Simulation summary

With HSE06, we obtain for a Mo_i center in GaAl3P4 (P-43m, No. 215) (alloy with ordered site occupancies) (remark: a lower state may be missing; this method missed its lab check on levels) a full width at half maximum of the emission band at 300 K for hole capture at charge 0 of 0.24 eV.